We ran PBEsol on Pt2Ag3 in P2/m and found that its density of states N(E) averaged over approximately E$_F$ ± 0.4 eV is 0.498 states/eV per atom. When Ga substituting for Zn in La3Pd4Zn4 in C2/m (1 in 12) is calculated with PBEsol, the density of states N(E) averaged over approximately E$_F$ ± 0.4 eV is 0.551 states/eV per atom. We ran PBEsol on HfZr2Fe4Co5 in P1 and found that its density of states N(E) averaged over approximately E$_F$ ± 0.4 eV is 1.189 states/eV per atom, its spin polarization near the Fermi level is -25.55 %, its maximum site-projected spin moment is 2.008 Bohr magnetons and its mixing enthalpy with respect to R$\bar{3}$m HfZr$_2$Co$_9$ and R$\bar{3}$m HfZr$_2$Fe$_9$ is 1.067 meV/atom. We ran r2SCAN on a zirconium-on-yttrium substitution in YPdSn intermetallic in #189 (11.1% Zr doping) and found that its density of states N(E) averaged over approximately E$_F$ ± 0.4 eV is 0.356 states/eV per atom. When a zinc-on-silicon substitution in magnesium lanthanum silicide Mg$_2$LaSi$_2$ in #123 (on 1 of 16 sublattice sites) is calculated with r2SCAN, the density of states N(E) averaged over approximately E$_F$ ± 0.4 eV is 0.320 states/eV per atom. We ran LDA on Sc$_2$SbTe in #123 (remark: doubtful) and found that its density of states N(E) averaged over approximately E$_F$ ± 0.4 eV is 0.530 states/eV per atom. When the barium palladium boride BaPd$_4$B in #62 is calculated with HSE03, the density of states N(E) averaged over approximately E$_F$ ± 0.4 eV is 0.244 states/eV per atom. When a niobium-on-hafnium substitution (3-fold site) in Hf$_3$C$_2$Si in #194 (on 1 of 18 sublattice sites) is calculated with HSE06, the density of states N(E) averaged over approximately E$_F$ ± 0.4 eV is 0.240 states/eV per atom. We ran MVS on the calcium platinum silicide CaPt$_3$Si in #107 and found that its density of states N(E) averaged over approximately E$_F$ ± 0.4 eV is 0.281 states/eV per atom. When neutral carbon at an interstitial site in niobium tungsten aluminum nitride NbW$_3$Al$_2$N$_6$ in #1 (36-atom supercell) is calculated with r2SCAN, the density of states N(E) averaged over approximately E$_F$ ± 0.4 eV is 0.265 states/eV per atom. We ran r2SCAN+D3(BJ) on Ga substituting for Pd in Pd3In7 in Im-3m (1 in 12) and found that its density of states N(E) averaged over approximately E$_F$ ± 0.4 eV is 0.222 states/eV per atom. When SrRu$_2$GeP in #107 is calculated with PBEsol, the density of states N(E) averaged over approximately E$_F$ ± 0.4 eV is 0.460 states/eV per atom. When Sn substituting for Nb in Sc3NbO in R-3m (1 in 7) is calculated with HSE06, the density of states N(E) averaged over approximately E$_F$ ± 0.4 eV is 0.630 states/eV per atom. When Ir3S8 in R-3 is calculated with optB88-vdW, the density of states N(E) averaged over approximately E$_F$ ± 0.4 eV is 0.269 states/eV per atom. We ran HSE06 on a neutral molybdenum-on-bromine antisite defect in Mo$_3$S$_3$Br in #148 (28-atom supercell) and found that its density of states N(E) averaged over approximately E$_F$ ± 0.4 eV is 0.354 states/eV per atom. We ran rev-vdW-DF2 on a neutral vacancy on the copper sublattice in Ti$_2$MnPt$_2$CuAl$_2$ in #115 (32-atom supercell) and found that its density of states N(E) averaged over approximately E$_F$ ± 0.4 eV is 0.464 states/eV per atom. When Ga$_2$PAs in #123 is calculated with r2SCAN, the density of states N(E) averaged over approximately E$_F$ ± 0.4 eV is 0.476 states/eV per atom, the polycrystalline shear modulus in the Voigt-Reuss-Hill approximation is 30.34 GPa, the isotropic Young's modulus in the Voigt–Reuss–Hill (VRH) scheme is 81.72 GPa, the elastic stiffness constant C$_{11}$ is 123.6 GPa, the elastic stiffness constant C$_{12}$ is 79.38 GPa and the elastic stiffness constant C$_{13}$ is 58.18 GPa. We ran WC on a neutral vacancy on the hafnium sublattice in hafnium niobium vanadium carbide Hf$_2$Nb$_2$VC$_5$ in #166 (40-atom supercell) and found that its density of states N(E) averaged over approximately E$_F$ ± 0.4 eV is 0.338 states/eV per atom. We ran HSE06 on a cadmium-on-gold substitution in Au$_2$Sn$_3$ intermetallic in #167 (on 1 of 12 sublattice sites) and found that its density of states N(E) averaged over approximately E$_F$ ± 0.4 eV is 0.374 states/eV per atom. When the molybdenum chromium carbide MoCrC$_2$ in #164 is calculated with HSE06, the density of states N(E) averaged over approximately E$_F$ ± 0.4 eV is 0.339 states/eV per atom. We ran LDA on the magnesium palladium boride Mg$_2$Pd$_6$B in #225 and found that its density of states N(E) averaged over approximately E$_F$ ± 0.4 eV is 0.429 states/eV per atom. We ran PBEsol on a neutral Y vacancy in Mg2YPd3 in P4/mmm (24-atom cell) and found that its density of states N(E) averaged over approximately E$_F$ ± 0.4 eV is 0.409 states/eV per atom. We ran r2SCAN+rVV10 on a lithium-on-nickel substitution in CrB-type NiB (on 1 of 12 sublattice sites) and found that its density of states N(E) averaged over approximately E$_F$ ± 0.4 eV is 0.299 states/eV per atom. We ran vdW-DF3-opt1 on an aluminum-on-silicon substitution in barium gallium silicide Ba$_2$Ga$_3$Si in #69 (on 1 of 4 sublattice sites) and found that its density of states N(E) averaged over approximately E$_F$ ± 0.4 eV is 0.555 states/eV per atom. When an aluminum-on-molybdenum substitution in molybdenum phosphide MoP in #156 (on 1 of 18 sublattice sites) is calculated with r2SCAN, the density of states N(E) averaged over approximately E$_F$ ± 0.4 eV is 0.381 states/eV per atom. We ran HSE03 on a manganese-on-antimony substitution in Ba$_2$MgSbO$_6$ in #225 (on 1 of 4 sublattice sites) (remark: doubtful: the cells may be in different spin or electronic states, so their differences needn't come from the stated change) and found that its density of states N(E) averaged over approximately E$_F$ ± 0.4 eV is 0.328 states/eV per atom. When Hf$_2$FeCo$_3$Ni$_3$ intermetallic in #1 is calculated with r2SCAN, the density of states N(E) averaged over approximately E$_F$ ± 0.4 eV is 0.850 states/eV per atom, the spin polarization near the Fermi level is -45.01 %, the maximum site-projected spin moment is 2.642 Bohr magnetons and the mixing enthalpy with respect to C2/m Hf$_2$FeCo$_6$ and C2/m Hf$_2$FeNi$_6$ is 19.18 meV/atom. We ran r2SCAN-L on a cadmium-on-indium substitution in Y$_3$Rh$_2$AuIn$_3$ intermetallic in #189 (16.7% Cd doping) and found that its density of states N(E) averaged over approximately E$_F$ ± 0.4 eV is 0.614 states/eV per atom. We ran OFR2 on a neutral vacancy on the tungsten sublattice in zirconium titanium tungsten silicide ZrTiW$_2$Si$_8$ in #21 (24-atom supercell) and found that its density of states N(E) averaged over approximately E$_F$ ± 0.4 eV is 0.313 states/eV per atom. When a substitutional bismuth impurity in Cu (on 1 of 27 sublattice sites) is calculated with r2SCAN+SOC (remark: doubtful), the density of states N(E) averaged over approximately E$_F$ ± 0.4 eV is 0.313 states/eV per atom. When Pd$_7$Au$_6$Sn$_3$ intermetallic in #123 is calculated with HSE06, the density of states N(E) averaged over approximately E$_F$ ± 0.4 eV is 0.294 states/eV per atom. We ran HSE06 on a neutral O interstitial in Au5Cu in P-62m (36-atom cell) (remark: doubtful) and found that its density of states N(E) averaged over approximately E$_F$ ± 0.4 eV is 0.276 states/eV per atom.